DFT (r2SCAN) run on TiMn2Ga3, (100) film, about 8 Å thick ({110} on the underlying tetragonal axes), with Sn for the outermost Ga (remark: doubtful) finished: workfunction = 3.98 eV
DFT (r2SCAN) run on Ti3Ir2NiIn2Al(010) surface (Amm2), slab thickness = 6.3 Å finished: workfunction = 4.49 eV
DFT (LDA) run on ScZr2N3, (10-10)-oriented slab, ≈11-Å-thick layer, film plane {211} in the underlying cubic frame, outermost N exchanged for C finished: workfunction = 4.18 eV
HISS+SOC run on YRhZn, (10-10)-oriented slab, ≈12-Å-thick layer with the outermost Rh substituted by Ir, indices in the ordered crystal's lattice basis finished: workfunction = 3.08 eV
r2SCAN+SOC run on MgSc5Ir4 (P4/mmm), (110) surface, 8.9 Å film finished: workfunction = 3.94 eV
DFT (r2SCAN) run on NbMoSe4 (C2/m), 2D form, 1-layer-thick film finished: workfunction = 5.64 eV
DFT-PBEsol run on MgYAl4, (100)-oriented slab, thickness ≈ 9 Å, indexed as {11-20} in the underlying hexagonal cell, Ag substituted for the outermost Mg finished: workfunction = 4.02 eV
DFT (r2SCAN) run on HfPd4Au4(001) surface (I4/mmm), slab thickness = 7.8 Å finished: workfunction = 4.64 eV
HSE12s run on ScPt4Al3 (R-3m), (11-20) surface, 10.7 Å film finished: workfunction = 4.72 eV
DFT (r2SCAN) run on V2GeO6(100) surface (C2/m), slab thickness = 6.9 Å finished: workfunction = 6.03 eV
DFT (r2SCAN) run on VPd2NiGe2(100) surface (P2_1/m), slab thickness = 12.4 Å finished: workfunction = 4.61 eV
DFT (r2SCAN) run on Zr4IrGa (I422), (100) surface, 6.6 Å film finished: workfunction = 3.39 eV